[PBE0-D3(BJ)//ωB97X-D3(BJ)] gas-phase dissociation InMe2(CH2tBu) → InMe(CH2tBu) + CH3 (remark: not checked against measurements): bond dissociation energy at 0 K = 2.60 eV
[ωB97M-V//ωB97X-D3(BJ)] removal of one fluorine atom from an isolated WF2Cl3 molecule to leave WFCl3 (remark: not checked against measurements): bond dissociation energy at 0 K = 4.52 eV
[r²SCAN-D4//ωB97X-D3(BJ)] removal of one bromine atom from an isolated NHBr molecule to leave NH (remark: not checked against measurements): bond dissociation energy at 0 K = 2.29 eV
[B2GP-PLYP-D3(BJ)//ωB97X-D3(BJ)] removal of one chlorine atom from an isolated MoF4Cl2 molecule to leave MoF4Cl (remark: not checked against measurements): bond dissociation energy at 0 K = 1.95 eV